compound & space group & case & expt. & method & remark & ionisation energy [eV] \\
\hline
indium antimonide & - & (110) surface slab, about 9 Å thick, with As for the outermost Sb & - & PBE+D3 & - & 4.7 \\
SnSe2 & - & sheet & - & PBE+D3(BJ) & - & 5.8 \\
PbC2O4 & P-1 & sheet, 2 layers & - & HSE06@PBE & - & 6.7 \\
Al3PAs2 & I-4m2 & (100) surface, 9.9 Å film & - & PBE+D3 & - & 5.4 \\
TiMoN2O2 (0 0 1) surface & C2/m, No. 12 & 12.6 Å film & - & GGA-PBEsol & - & 6.4 \\
γ-zinc chloride & - & 2D sheet, 2 layers & - & HSE06@PBE & - & 8.8 \\
TiSiC2 (11-20) surface & P3m1, No. 156 & 4.9 Å film & - & RPBE & - & 4.1 \\
demicheleite-(I) (BiSI) & Pnma & (010) surface, 8.3 Å film & BiSI (Pnma): ionisation energy 6.1 eV (approximate, BiOI contamination on sample surface) & DFT-LDA & - & 6.2 \\
silver copper chloride (AgCuCl2) & P3m1, No. 156 & (11-20) surface plane, 7.9 Å film & - & r2SCAN meta-GGA & - & 5.6 \\
SnP2S6 & R3, No. 146 & 2D sheet, 1 layer & - & PBE+D3(BJ) & - & 6.2 \\
Sc2GaN3 & I4/mmm & (001) surface, 19.7 Å film & - & GGA-PBEsol & - & 3.5 \\
ordered W0.5Mo0.5Se2 & Cm, No. 8 & 2D sheet, 1 layer & - & PBE+D3(BJ) & - & 5.2 \\
CuPt-ordered In0.5Al0.5P (11-20) surface & - & 8.1 Å film & - & GGA-PBE & - & 5.5 \\
BiSbSeTe2 & C2/m, No. 12 & 2D sheet, 2 layers & - & HSE06@PBE & - & 5.0 \\
GaBP2 & P3m1 & (11-20) surface, 3.5 Å film & - & HSE06@PBE & - & 6.0 \\
ordered AlP0.5As0.5 (0 1 0) surface & Cm, No. 8 & 4.0 Å film & - & PBE+D3 & - & 5.7 \\
MgCd3S2Se2 (0 1 0) surface & Cm, No. 8 & 4.2 Å film & - & GGA-PBEsol & - & 6.0 \\
AlBN2 (0 1 0) surface & Pmc2_1, No. 26 & 20.1 Å film & - & TPSS & - & 5.2 \\
theta-alumina (1 0 0) surface & C2/m, No. 12 & 5.7 Å film & - & GGA-PBEsol & - & 7.0 \\
CdH2O2 & - & 2D sheet & - & r2SCAN meta-GGA & - & 4.7 \\
ZrCoBi intermetallic & F-43m, No. 216 & (1 1 0) surface plane, 11.0 Å film & - & GGA-PBEsol & - & 4.1 \\
Ge2Sb4Se3Te5 & Cm, No. 8 & 2D sheet, 1 layer & - & r2SCAN+rVV10 & doubtful & 5.9 \\
Si3H & - & 2D sheet, with Br for the outermost H & - & GGA-PBE & - & 5.3 \\
Pt3S2Se4 & C2/m, No. 12 & 2D sheet, 2 layers & - & DFT-LDA & - & 5.2 \\
zinc-blende silicon carbide (1 1 0) surface & - & 20.1 Å film, hydrogen-capped & - & HSE06@PBE & - & 5.6 \\
hafnium oxide (1 0 0) surface & P4_2/nmc, No. 137 & 5.4 Å film & - & PW91 & - & 4.6 \\
zinc-blende GaN & F-43m & (110) surface, 8.0 Å film & GaN (P63mc): ionisation energy 7.5 eV (p-type; sum of electron affinity and band gap) & HSE06@PBE & - & 6.6 \\
HgZnSeTe (11-20) surface & P3m1, No. 156 & 8.6 Å film & - & SCAN & - & 5.6 \\
CdZn3S4 & - & (11-20) film, about 8 Å thick (on the ordered crystal's own axes), with O for the outermost S & - & r2SCAN meta-GGA & - & 6.2 \\
BN & P-6m2 & sheet, 2 layers & - & AM05 & doubtful & 6.0 \\
Si2AsP & - & sheet & - & DFT-LDA & doubtful & 5.8 \\
Sn3S2Se4 & R3, No. 146 & 2D sheet, 2 layers & - & DFT-LDA & doubtful & 6.4 \\